r2SCAN predicts that tI32-BaGe$_3$ has a density of states within about 0.4 eV of the Fermi energy of 0.396 states/eV per atom.
SOGGA gives a tungsten substitutional on nickel (W$_\text{Ni}$) in B2 AlNi (substituted fraction x = 1/16) a density of states within about 0.4 eV of the Fermi energy of 0.485 states/eV per atom.
SCAN+rVV10 predicts that GeSi$_3$C$_3$Sn (space group P3m1, #156) has a density of states within about 0.4 eV of the Fermi energy of 0.117 states/eV per atom.
N12 predicts that Cd substituting for Ru in NbRu2Al (space group Fm-3m) (1 in 16) has a density of states within about 0.4 eV of the Fermi energy of 0.223 states/eV per atom.
r2SCAN+rVV10 predicts that YCu3Ga2 (space group P63/mmc) has a density of states within about 0.4 eV of the Fermi energy of 0.398 states/eV per atom.
r2SCAN+rVV10 predicts that Al$_3$In$_2$PdY$_3$ (space group P31m, #157) has a density of states within about 0.4 eV of the Fermi energy of 0.297 states/eV per atom.
HSE06 predicts that a neutral Se vacancy (3-fold site) in Pd5Se8 (space group I-4m2) (26-atom cell) has a density of states within about 0.4 eV of the Fermi energy of 0.280 states/eV per atom.
PBEsol predicts that ordered Hf$_{0.75}$Zr$_{0.25}$MoSi (space group Pm, #6) has a density of states within about 0.4 eV of the Fermi energy of 0.457 states/eV per atom and a ΔH$_{mix}$ relative to HfMoSi (Pnma) and ZrMoSi (Pnma) of 0.411 meV per atom.
SCAN+rVV10 gives WMo4Rh5 (space group P4/mmm) a density of states within about 0.4 eV of the Fermi energy of 0.550 states/eV per atom.
r2SCAN gives Si substituting for Ge (next to 6 Pd and 3 Sc) in ScPdGe (space group P31m) (1 in 9) a density of states within about 0.4 eV of the Fermi energy of 0.504 states/eV per atom.
optPBE-vdW predicts that CaLa5S8 (space group I-4) has a density of states within about 0.4 eV of the Fermi energy of 0.639 states/eV per atom.
r2SCAN+SOC predicts that a neutral zirconium antisite on the silver site (Zr$_\text{Ag}$) in CuAgZr (space group P-6m2, #187) (36-atom supercell) has a density of states within about 0.4 eV of the Fermi energy of 0.675 states/eV per atom.